gas-phase dissociative electron attachment e⁻ + PhNHMe → Ph + NHMe⁻, parent molecule: N-methylaniline by r2SCAN-D4//ωB97X-D3(BJ) (remark: not checked against measurements) → thermochemical threshold energy at 0 K 3.72 eV
electron-impact fragmentation of W(CO)2(N2) gas into the anion W(CO)2⁻ and the cation N2⁺ by CCSD(T)//ωB97X-D3(BJ) (remark: not checked against measurements; some of this molecule's thresholds have a large triples correction) → thermochemical threshold energy at 0 K 15.08 eV
gas-phase dissociative ionization e⁻ + ZnH(vinyl) → Zn(vinyl) + H⁺ + 2 e⁻ by CCSD(T)//ωB97X-D3(BJ) (remark: not checked against measurements) → thermochemical threshold energy at 0 K 17.03 eV
the gas-phase dissociative ionization e⁻ + AsH2(OiPr) → AsH(OiPr)⁺ + H + 2 e⁻ by B2GP-PLYP-D3(BJ)//ωB97X-D3(BJ) (remark: not checked against measurements) → thermochemical threshold energy at 0 K 10.46 eV
Fe(CO)3(PH3)⁻ formation through loss of neutral CO in DEA to gaseous Fe(CO)4(PH3) by B2GP-PLYP-D3(BJ)//ωB97X-D3(BJ) (remark: not checked against measurements; spin-contaminated) → thermochemical threshold energy at 0 K 0.23 eV
gas-phase dissociative electron attachment e⁻ + SnCl3(NHtBu) → SnCl3⁻ + NHtBu by r2SCAN-D4//ωB97X-D3(BJ) (remark: not checked against measurements) → thermochemical threshold energy at 0 K -1.39 eV
dissociation of an isolated HOBr molecule into BrO and H⁻ upon capture of a free electron by PBE0-D3(BJ)//ωB97X-D3(BJ) (remark: not checked against measurements) → thermochemical threshold energy at 0 K 3.35 eV
gas-phase electron-impact dissociative ionization PH(CF3) + e⁻ → P(CF3)⁺ (rearranged) + H + 2e⁻ by B2GP-PLYP-D3(BJ)//ωB97X-D3(BJ) (remark: not checked against measurements) → thermochemical threshold energy at 0 K 11.38 eV
dissociation of an isolated C2H5F molecule into C2H5 and F⁻ upon capture of a free electron, parent molecule: fluoroethane by r2SCAN-D4//ωB97X-D3(BJ) (remark: not checked against measurements) → thermochemical threshold energy at 0 K 1.34 eV
AsF + O⁺ + 2e⁻ channel in the electron ionization of gas-phase AsOF by ωB97M-V//ωB97X-D3(BJ) (remark: not checked against measurements) → thermochemical threshold energy at 0 K 19.25 eV
gas-phase ion-pair dissociation e⁻ + LaCl2 → LaCl⁺ + Cl⁻ + e⁻ by CCSD(T)//ωB97X-D3(BJ) (remark: not checked against measurements) → thermochemical threshold energy at 0 K 7.33 eV
gas-phase dissociative ionization e⁻ + nPrSH → CH2CH2SH⁺ (rearranged) + CH3 + 2 e⁻, parent molecule: 1-propanethiol by ωB97M-V//ωB97X-D3(BJ) (remark: not checked against measurements) → thermochemical threshold energy at 0 K 10.41 eV
gas-phase dissociative ionization e⁻ + TiCl3(NHtBu) → TiCl2(NHtBu)⁺ (rearranged) + Cl + 2 e⁻ by ωB97M-V//ωB97X-D3(BJ) (remark: not checked against measurements) → thermochemical threshold energy at 0 K 11.49 eV
the gas-phase dissociative electron attachment e⁻ + styrene → C8H7⁻ (SMILES [CH]=Cc1ccccc1) + H by CCSD(T)//ωB97X-D3(BJ) (remark: not checked against measurements) → thermochemical threshold energy at 0 K 3.48 eV
dissociation of an isolated ReH3 molecule into ReH2 and H⁻ upon capture of a free electron by PBE0-D3(BJ)//ωB97X-D3(BJ) (remark: not checked against measurements; a ground state's spin is unsure) → thermochemical threshold energy at 0 K 2.01 eV
gas-phase ion-pair formation e⁻ + NsBu2 → CH3CH2CH(CH3)N⁺ (rearranged) + CH3CHCH2CH3⁻ + e⁻, parent molecule: di-sec-butylaminyl radical by PBE0-D3(BJ)//ωB97X-D3(BJ) (remark: not checked against measurements) → thermochemical threshold energy at 0 K 9.48 eV
gas-phase dissociative electron attachment e⁻ + InCl(OiPr) → In(OiPr) + Cl⁻ by PBE0-D3(BJ)//ωB97X-D3(BJ) (remark: not checked against measurements) → thermochemical threshold energy at 0 K -1.39 eV
gas-phase dissociative electron attachment e⁻ + TaF5(PMe3) → TaF5⁻ + PMe3 by PBE0-D3(BJ)//ωB97X-D3(BJ) (remark: not checked against measurements) → thermochemical threshold energy at 0 K 0.19 eV
gas-phase dissociative ionization e⁻ + HMe-amd → CH3NC(CH3)NH + CH3⁺ + 2 e⁻, parent molecule: N,N'-dimethylacetamidine by B2GP-PLYP-D3(BJ)//ωB97X-D3(BJ) (remark: this method's mean absolute error is over its lab check's limit) → thermochemical threshold energy at 0 K 13.14 eV
SiH2Br + Cl⁺ + 2e⁻ channel in the electron ionization of gas-phase SiH2ClBr by B2GP-PLYP-D3(BJ)//ωB97X-D3(BJ) (remark: not checked against measurements) → thermochemical threshold energy at 0 K 17.48 eV
gas-phase dissociative ionization e⁻ + AcOtBu → CH3C(O)OC(CH3)2⁺ + CH3 + 2 e⁻, parent molecule: tert-butyl acetate by r2SCAN-D4//ωB97X-D3(BJ) → thermochemical threshold energy at 0 K 9.67 eV
gas-phase dissociative ionization e⁻ + P(OEt) → P⁺ + OEt + 2 e⁻ by PBE0-D3(BJ)//ωB97X-D3(BJ) (remark: not checked against measurements; a structure keeps a stray imaginary mode) → thermochemical threshold energy at 0 K 13.73 eV
gas-phase dissociative electron attachment e⁻ + ZnMe(CF3) → ZnMe⁻ + CF3 by r2SCAN-D4//ωB97X-D3(BJ) (remark: not checked against measurements) → thermochemical threshold energy at 0 K 2.26 eV
the gas-phase dissociative electron attachment e⁻ + AsO2(OH) → AsO2⁻ + OH by ωB97M-V//ωB97X-D3(BJ) (remark: not checked against measurements) → thermochemical threshold energy at 0 K -0.42 eV